the gas-phase silylation ZnCl2 + SiH4 → Zn(SiH3)Cl + HCl by transition-state theory with Eckart tunneling on PW6B95-D3(BJ)//ωB97X-D3(BJ) (remark: not checked against measurements) -> log10 of the rate constant in cm³ molecule⁻¹ s⁻¹ (100 °C, high-pressure limit) -32.2, log10 of the rate constant in cm³ molecule⁻¹ s⁻¹ (200 °C, high-pressure limit) -27.9, log10 of the rate constant in cm³ molecule⁻¹ s⁻¹ (300 °C, high-pressure limit) -24.9, log10 of the rate constant in cm³ molecule⁻¹ s⁻¹ (400 °C, high-pressure limit) -22.9
neutral B atom interacting with a neutral Ne atom in vacuum, lowest electronic state found, relative to the separate atoms by scalar-relativistic LDA (remark: not checked against measurements) -> interaction energy (2 Å apart) 0.168 eV, interaction energy (2.2 Å apart) 0.032 eV, interaction energy (2.4 Å apart) -0.026 eV, interaction energy (2.6 Å apart) -0.044 eV
InGaZnO4 (P2/m), v(O)-Al(Ga) associate, Ga and Zn ordered in rows, charge +2, on the O site with 1 Ga at 1.94 Å and 3 In at 2.21 to 2.23 Å, atom: Al with 4 O at 1.73 to 1.81 Å, part of the defect by r²SCAN ΔSCF (remark: such values missed their lab check, which had only other elements) -> core-level Al 2p binding-energy shift (relative to Al on Ga's site at charge 0) 0.36 eV, initial-state part of the Al 2p shift (relative to Al on Ga's site at charge 0) 0.30 eV, final-state (screening) part of the Al 2p shift (relative to Al on Ga's site at charge 0) 0.06 eV
NH2-terminated α-cristobalite SiO2(101) (4.9 NH2/nm²), band of the scissor of NH2 bonded to Si (one mode per cell) at the reacting site after the step N-H* + Hf(NEtMe)4 → N-Hf(NEtMe)3* + HNEtMe, 1.6 nm² cell by DFT (PBEsol) (remark: not checked against measurements; one of several forms of this termination; the product may have lower forms) -> infrared intensity (per cell, field normal to the surface) 11 km/mol
regular Hf-O bond near the interface of amorphous HfO2 on monolayer WSe2, 2.4 Å into the amorphous HfO2 from interface 1, total charge 0, reaction: Hf-O + H2O → Hf-OH + H-O by r²SCAN+rVV10 (remark: one path at one site in one model; the end is hardly a minimum; the products have a lower arrangement; not checked against measurements) -> reverse barrier 0.03 eV, reaction energy (final less initial state) 1.00 eV
clean (100) surface of tungsten, one impact of a neutral 25 eV He atom, incident along the normal, on a line that passes 0.70 Å from W at the top and 1.57 Å from W 1.5 Å below the top, slab at 0 K by r²SCAN molecular dynamics (remark: one trajectory, not a mean) -> kinetic energy of the atoms that stay (at the run's end, after 101 fs) 0.45 eV, gain in potential energy (at the run's end, after 101 fs) 0.87 eV, energy carried off by the damping that stands for the surrounding solid (at the run's end, after 101 fs) 0.04 eV
the reaction RuOF4(g) + 2 NH3(g) → Ru(s) + N2(g) + H2O(g) + 4 HF(g) by r²SCAN+rVV10//rev-vdW-DF2 (remark: this method missed its lab check, putting depositions too far uphill) -> electronic reaction energy -2.89 eV, reaction free energy with each gas at 1 bar (200 °C) -5.01 eV, reaction free energy with each gas at 1 bar (300 °C) -5.41 eV, reaction free energy with each gas at 1 bar (400 °C) -5.81 eV
process HfClBr2(g) + e⁻ → HfBr2(g) + Cl⁺(g) + 2e⁻ by ωB97M-V//ωB97X-D3(BJ) (remark: not checked against measurements; spin-contaminated) -> thermochemical threshold energy at 0 K 18.03 eV
hydroxylated m-HfO2(001) surface at a bridging OH coverage of 7.6 nm⁻², band of the rock of CH3 bonded to Si (mixed with the antisymmetric Si-C stretch of CH3 bonded to Si; the 3rd highest in wavenumber of 3 such; 2 modes per cell) at the reacting site after the step O-H* + SiMe3(NMe2) → O-SiMe3* + HNMe2, 1.1 nm² cell by r²SCAN+rVV10 (remark: such values missed their lab check in r2SCAN+rVV10; the product may have lower forms) -> harmonic wavenumber (intensity-weighted mean) 674 cm-1, harmonic wavenumber with D in place of H 519 cm-1
Ta at the Ir/TiN coincidence phase boundary with (111) planes facing each other and Ti-terminated TiN, one solute atom per 1.02 nm², matched at 16:13 surface cells, rotated by 13.9°, TiN strained by 0.8% and 0.8% by r2SCAN meta-GGA (remark: this method missed its lab check; an idealized interface, with no sites tried inside the TiN; the conductor would break within itself first) -> Rice-Wang change in the work of separation per solute atom (negative if embrittling) (solute on the TiN fracture surface) 4.31 eV, change in the work of separation per area (solute on the TiN fracture surface) 0.67 J/m²
clean molybdenum (110) surface, reaction Mo-[C3H7Si]* + MoO2Cl2 → Mo-MoOCl2(O[C3H7Si])* at a full inhibitor layer of trichloro(propyl)silane (bound by Si(nPr)Cl3 → SiC3H7* + 3 Cl*; 2.0 per nm²), 1.54 nm² cell by rev-vdW-DF2//r²SCAN+rVV10 (remark: not checked against measurements; from a constrained structure, not a true saddle; the top may be a constrained point on the way into the layer) -> transition-state energy (relative to the separated reactants) -0.40 eV
polar Pca2₁ HfO2 containing Sc on 18.8% of cation sites together with compensating O-site vacancies on 4.69% of O sites, stress-free, one quasi-random Hf26Sc6O61 cell by DFT (PBEsol) (remark: not checked against measurements; the polar phase is strongly distorted; a more distorted form of the stress-free polar phase is lower) -> Hill bulk modulus 192 GPa, Hill shear modulus 82 GPa
neutral Be atom interacting with a neutral Cr atom in vacuum, lowest electronic state found, relative to the separate atoms by scalar-relativistic r²SCAN (remark: not checked against measurements) -> interaction energy (0.7 Å apart) 84.28 eV, interaction energy (0.8 Å apart) 49.55 eV, interaction energy (0.9 Å apart) 29.83 eV, interaction energy (1 Å apart) 18.94 eV, interaction energy (1.1 Å apart) 12.92 eV, interaction energy (1.2 Å apart) 9.022 eV
the aqueous half-reaction [Co(OH)(H2O)5]²⁺ + e⁻ ⇌ [Co(OH)(H2O)5]⁺ by LC-ωPBE-D3(BJ)/SMD//B3LYP-D4 with no outer waters and a literature proton hydration energy (remark: the same calculation in ωB97M-V/SMD missed its lab check; the method's mean absolute error on like measurements is 0.44 V) -> standard reduction potential vs SHE 1.82 V
intralayer Co interstitial in free-standing monolayer 2H-WS2 by dielectric-dependent range-separated hybrid r²SCAN (remark: a further charge may be stable) -> highest stable charge 2 e, lowest stable charge 0.00 e
Cl-covered Si(001)-2×1, strained by +3.0% in its plane, reaction SiCl2(g) + Cl* → SiCl3* (insertion in a surface bond) at a surface Si atom, 2.51 nm² cell by transition-state theory on RPBE//r²SCAN+rVV10 (remark: not checked against measurements) -> log10 of the rate of crossing the barrier in s⁻¹ (from the gas at 1 Torr, per free site, 400 °C) -6.1, log10 of the rate of crossing the barrier in s⁻¹ (from the gas at 1 Torr, per free site, 600 °C) -4.4, log10 of the rate of crossing the barrier in s⁻¹ (from the gas at 1 Torr, per free site, 800 °C) -3.2, log10 of the rate of crossing the barrier in s⁻¹ (from the gas at 1 Torr, per free site, 1000 °C) -2.4
strontium- and tantalum-doped TiO2 anatase (1 Sr and 2 Ta in place of titanium in 8 formula units), lowest arrangement found, stress-free, space group P1 by r²SCAN+rVV10 (remark: not checked against measurements) -> effective coordination number of Ta 5.9, largest displacement of Ta from its ideal site 0.24 Å, mean bond length of Sr 2.406 Å, shortest bond of Sr 2.310 Å, effective coordination number of Sr 5.7, largest displacement of Sr from its ideal site 0.20 Å
a-Si3N4 surface bearing 4.3 NH2 groups and 4.3 NH groups per nm², AlCl3 adsorbed, 1.16 nm² cell by transition-state theory on HSE06-D3(BJ)//r²SCAN+rVV10 (remark: not checked against measurements; one patch of a glass that a learned potential made; the slab has a lower form) -> Arrhenius activation energy of molecular desorption (250 °C) 2.62 eV, log10 of the rate constant of molecular desorption in s⁻¹ (150 °C) -14.2, log10 of the rate constant of molecular desorption in s⁻¹ (250 °C) -8.2, log10 of the rate constant of molecular desorption in s⁻¹ (350 °C) -4.2, log10 of the rate constant of molecular desorption in s⁻¹ (450 °C) -1.3
electron-impact cracking of As(SH)2 gas to As(SH)⁺ + SH + 2e⁻ by CCSD(T)//ωB97X-D3(BJ) (remark: not checked against measurements) -> thermochemical threshold energy at 0 K 10.64 eV
clean Si(001)-2×1, with one Ge atom in the nearest like top site that isn't bonded to the site, reaction SiH4(g) → SiH3* + H* (dissociative adsorption) at the two atoms of one dimer (bare Si and bare Si), 2.36 nm² cell by RPBE//r²SCAN+rVV10 (remark: not checked against measurements) -> adsorption energy before reaction (negative if bound) 0.15 eV, reaction energy (from the separated reactants to the product) -1.66 eV
Re2Al (I4/mmm), Re randomly substituted for Al, 6.2 per 100 lattice sites, or 19% of the Al sites, atoms at rest, averaged over directions by r²SCAN + Kubo-Greenwood on PBEsol geometries (remark: not checked against measurements) -> residual resistivity 128 μΩ cm, residual resistivity per defect concentration 21 μΩ cm per % of sites
fluorinated bixbyite In2O3(111), with 3.4 F per nm², reaction InI* + F* + HI(g) → InI2* + HF(g) at a top In atom (originally bonded to 3 O and 3 F), 1.78 nm² cell by HSE06-D3(BJ)//r²SCAN+rVV10 (remark: not checked against measurements; a state may be metastable) -> reaction energy of the ligand's uptake -0.75 eV
4H-SiC, C(i)-Mg(Si) associate, 4H polytype, charge 0, C1 symmetry, local vibrational mode: the highest of 2, mainly a stretch of C-C by r2SCAN meta-GGA (remark: the structure may be metastable in r2SCAN) -> share of the mode's kinetic energy (on a C 1.24 Å from the defect's C) 0.55, share of the mode's kinetic energy (on the defect's C) 0.44, angle of the motion from the c axis (for the defect's C) 58 degrees
removal of one fluorine atom from an isolated SbHF molecule to leave SbH by r²SCAN-D4//ωB97X-D3(BJ) (remark: not checked against measurements) -> bond dissociation energy at 0 K 4.21 eV
SiMe2(NMe2)2 adsorbed on bare Ta(110), coverage 0.81 per nm², intact by rev-vdW-DF2 (remark: the same calculation in r2SCAN+rVV10 missed its lab check; at best metastable, as a reacted form is lower in r2SCAN+rVV10) -> adsorption energy (negative if bound) -1.40 eV
excess Rh atom dissolved in methylated organosilicate (SiCOH), one –CH3 per Si, charge +1, Fermi level at mid-gap, mean over cells' lowest sites by r²SCAN+rVV10 on r²SCAN geometries (remark: not checked against measurements; the glass is a bond-switching model) -> solution energy (against bulk Rh) 3.97 eV, solution energy (against a free Rh atom) -1.81 eV
amorphous In-Ga-Zn oxide (In:Ga:Zn = 2:1:1), Ga atom (neighbours O at 1.81, 1.88 and 1.90 Å; nearest metal Zn at 3.14 Å; 1.75 Å from the defect) with the most spin in its sphere at an O vacancy (charge +1; the missing O was bonded to 1 In and 2 Ga; nearest metals Ga at 1.8 Å, In at 2.0 Å, Ga at 2.2 Å, Zn at 3.4 Å and In at 3.6 Å) by r2SCAN meta-GGA (remark: a learned potential made the glass; this form is never the stable one in HSE06) -> net s spin on the atom (in its PAW sphere) 0.089 electrons, net p spin on the atom (in its PAW sphere) 0.105 electrons, net d spin on the atom (in its PAW sphere) 0.005 electrons
polar Pca2₁ Hf0.5Zr0.5O2 containing Al on 6.25% of cation sites together with compensating O-site vacancies on 1.56% of O sites, (001) film at -1% biaxial strain, one quasi-random Hf15Zr15Al2O63 cell, single domain, axis 1 the long one and 3 along the polarization as counted from fluorite by DFT-LDA (remark: not checked against measurements) -> piezoelectric constant e33 -0.91 C/m², piezoelectric constant e31 -0.54 C/m², piezoelectric constant e32 -1.31 C/m², piezoelectric constant e15 -0.01 C/m², piezoelectric constant e24 1.03 C/m²
Ag in the core of the Σ13 (320)[001] STGB in FCC Cu, substituting for Cu, 1.45 solute atoms per nm² by r2SCAN meta-GGA -> shortest Ag-Cu distance 2.70 Å, Bader charge of the Ag solute -0.09 e, expansion normal to the boundary, relative to the clean one 0.07 Å
isolated Zr adatom on C49-type ZrSi2(021) with Si termination, ideal cut by PBEsol + transition-state theory with r²SCAN vibrations (remark: the same calculation in r2SCAN missed its lab check on pure metals' adatoms; a lower form of the defect may exist; another, rearranged cut of this plane is lower; this ideal face wouldn't be stable in equilibrium) -> log10 of the defect's own diffusion coefficient in cm²/s at 300 °C (along [100]) -14.3, log10 of the surface mass-transport diffusivity δD in cm³/s at 100 °C (along [100], stoichiometric crystal) -53.9, log10 of the surface mass-transport diffusivity δD in cm³/s at 300 °C (along [100], stoichiometric crystal) -38.3, log10 of the surface mass-transport diffusivity δD in cm³/s at 400 °C (along [100], stoichiometric crystal) -34.0
gaseous Ni(NMe2), name: (dimethylamido)nickel by ωB97M-V//ωB97X-D3(BJ) -> change in the cation's energy on relaxing from the neutral's geometry -0.04 eV
amorphous phase of In-Ga-Zn-O with 10:1:1 cation stoichiometry, O atom (bonded to 4 In; to 3 In without the defect; 3.06 Å from the defect) at interstitial H (charge -1; as H on metal; nearest metals In at 1.8 Å, In at 2.0 Å, Ga at 3.2 Å, In at 3.3 Å and Zn at 3.5 Å) by r2SCAN meta-GGA (remark: such values missed their lab check; a learned potential made the glass; usually not the lowest form at this charge) -> quadrupole coupling C_Q of ¹⁷O 2.33 MHz, field-gradient asymmetry η 0.42